Calculated properties

CaRh<sub>4</sub>P<sub>3</sub> (No. 123) by GGA-PBEsol → DOS within ~0.2 eV of E<sub>F</sub> 0.346 states/eV per atom, G<sub>VRH</sub> 91.52 GPa, Hill-averaged Young's modulus 234.3 GPa, elastic constant C<sub>11</sub> 297.1 GPa, elastic constant C<sub>12</sub> 153.5 GPa, elastic constant C<sub>13</sub> 102.6 GPa
TaB (Cmcm) by GGA-PBEsol → DOS within ~0.2 eV of E<sub>F</sub> 0.210 states/eV per atom, average band velocity magnitude at E<sub>F</sub> 6.586 10⁵ m/s, orientationally averaged unscreened plasma frequency 5.130 eV, ρ × λ (directional average) 14.00 10⁻¹⁶ Ω m²
LaScGa<sub>2</sub> (No. 225) by PBEsol+SOC → DOS within ~0.2 eV of E<sub>F</sub> 0.539 states/eV per atom, average band velocity magnitude at E<sub>F</sub> 4.345 10⁵ m/s
Pb<sub>2</sub>Si (No. 119) by GGA-PBEsol → DOS within ~0.2 eV of E<sub>F</sub> 0.258 states/eV per atom, G<sub>VRH</sub> 12.74 GPa, Hill-averaged Young's modulus 34.52 GPa, elastic constant C<sub>11</sub> 55.58 GPa, elastic constant C<sub>12</sub> 30.60 GPa, elastic constant C<sub>13</sub> 33.11 GPa